DFT results

Calculations on Hg3Ca in #194 with r²SCAN yield a ρ of 10.85 g/cm³, a ΔE vs. competing phases of -26 meV atom⁻¹, a cohesive energy (E_coh) of 1.30 eV/atom and a Fermi-level density of states of 0.41 per eV per atom.
Calculations on I4/mmm Ba2PbO4(112) on P63/mmc InSe(0001) with r²SCAN+rVV10 with HSE06 band edges yield a ΔEv (film relative to the substrate) of -0.693 eV and a ΔEc (film relative to the substrate) of 0.595 eV.